According to r²SCAN, Fe6AlSi (space group P4/mmm) has a gain of a spin spiral over the lowest collinear order of 0.0 meV per magnetic atom, a share of a twist's cost that competing couplings take away of 35 %, an angle from collinear of the spiral's nearest spins that turn of 0.00 ° and a twist of the spin spiral of 0 ° per nm.